Computed values

Formula  System  Method  Remark  Result
the aqueous cleavage of the Si-C bond of Si(OH)3-CH2SiH3 (a cluster model of SiC or SiCO) by acid hydrolysis with H3O⁺  1 further explicit water, etchant at 1 mol/L, dissociative path  PBE0-D3(BJ)/SMD//B3LYP-D4  this method missed its lab check; no saddle was found, so a constrained structure stands in for it; with so few waters the separated reactants lie too high, so the etchant seems too reactive  Gibbs energy of the second transition state relative to the separated reactants (Si-C breaks, 25 °C) 140.6 kJ/mol; Gibbs energy of the third transition state relative to the separated reactants (Si-O forms, 25 °C) 115.8 kJ/mol
cleavage of the Si–O bond by H3PO4 in water for the Si(OH)3-OSiH3 cluster model of SiO2  plus 3 explicit H2O, etchant conc. 1 M, proceeding associatively  ωB97M-V/C-PCM//B3LYP-D4  this method missed its lab check; in ωB97M-V/SMD it lies below a neighboring minimum, so is no barrier from that side  Gibbs energy of the second transition state relative to the separated reactants (H transfer, 25 °C) 66.7 kJ/mol; Gibbs energy of the third transition state relative to the separated reactants (Si-O breaks, 25 °C) 63.1 kJ/mol